Compound, System, Method, Remark, ¹⁷O C_Q [MHz]
a-InGaZnO4 (cooling rate 270 K/ps), "O atom (bonded to 1 In, 1 Ga and 2 Zn; 3.10 Å from the defect) at an O vacancy (charge 0; the missing O was bonded to 2 In and 2 Zn; nearest metals In at 1.4 Å, Zn at 2.0 Å, Zn at 2.0 Å, Zn at 3.3 Å and Ga at 3.3 Å)", HSE06 on r2SCAN geometries, such values missed their lab check; a learned potential made the glass; the structure isn't a minimum in HSE06; includes a lasting rearrangement of the glass, -2.14